First-principles data

With r2SCAN+rVV10, we obtain for a neutral Ga atom on Si's site in clean Si(001)-2×1 at an in-plane strain of +3.0% (lateral cell area of 2.51 nm²) (remark: a bare dimer is flat rather than buckled in some state; on this stretched face a flat dimer may be lower; the reference has a trapped carrier, so it depends on that one's depth) an average Ga–host bond length for Ga in the sixth atomic layer of 2.41 angstrom.